Simulation summary

According to r2SCAN, Sb on N's site in beta-Si3N4 in P63/m (on the N site with 3 Si neighbours at a mean 1.74 Å, net spin 1 μB at charge -3 and 0 μB at charge -4) (remark: it has rearranged away from the named sites; one charge is never the lowest (negative U); an unsure charge correction) has a ΔQ in the one-dimensional configuration coordinate diagram (-3/-4) of 4.08 amu^½ Å and a maximum ionic displacement between the -3 and -4 charge states of 0.31 Å. According to B2GP-PLYP-D3(BJ)//ωB97X-D3(BJ), the reaction IrH(CO)(g) + e⁻ → IrH⁻(g) + CO⁺(g) + e⁻ (remark: not checked against measurements; spin-contaminated) has a reaction threshold energy from thermochemistry at 0 K of 15.53 eV.